| Crystal | Symmetry | System | Theory | Remark | Isotropic ¹⁷⁷Hf hyperfine coupling a [MHz] | Axial ¹⁷⁷Hf hyperfine coupling b (A∥ = a + 2b) [MHz] |
|---|---|---|---|---|---|---|
| polar orthorhombic hafnia | Pca2₁ | Y–Sr complex (Y_Hf–Sr_Hf), charge 0, spin 1/2, about C1 symmetry, nucleus: Hf with 7 O at 2.06 to 2.20 Å, 2.12 Å from the atom with the most spin | HSE | a lower, rearranged state exists; the electron may be partly the host's own; the isotropic part lacks core polarization | -21.5 | 0.61 |